Hf2PSe2 (space group No. 166) by HSE06+D3(BJ) => DOS within ~0.4 eV of E_F 0.237 states/eV per atom
Li3RuO4 (space group No. 13), V_O[0] (next to 4 Li and 2 Ru), cell size N_atoms = 32 by vdW-DF2 => net spin magnetic moment per cell 0.000 μB, largest atomic spin magnetic moment 1.790 μB
MnGeCl4 (space group No. 12), Ge_Mn[0], cell size N_atoms = 36 by rVV10 => calculated maximum bandgap in the neighbourhood of the Fermi energy 1.788 eV, calculated energy separation between the highest filled and lowest empty states 1.788 eV
Ca3IrAl3Si2 (space group P-62m), (10-10) surface, 11.8 Å film by r²SCAN+rVV10 => DOS within ~0.2 eV of E_F 0.567 states/eV per atom
ordered Cd0.2Zn0.8Se0.2Te0.8 (space group No. 44) by r²SCAN+D3(BJ) => cell volume per atom 28.0 Å³ per atom
ordered W0.5Mo0.5 (space group No. 146), O_i[0], cell size N_atoms = 32 by HSE03 => DOS within ~0.4 eV of E_F 0.440 states/eV per atom
chromium monosilicide (CrSi) (space group No. 129), (100) slab, film 10.5 angstroms in thickness by r²SCAN+SOC (remark: doubtful) => DOS within ~0.2 eV of E_F 0.486 states/eV per atom, largest atomic spin magnetic moment 3.398 μB, maximum absolute m_orb over all atomic sites 0.016 μB
FePd3Cu (space group Cmcm), (001) surface, 3.9 Å film by GAM => workfunction 4.65 eV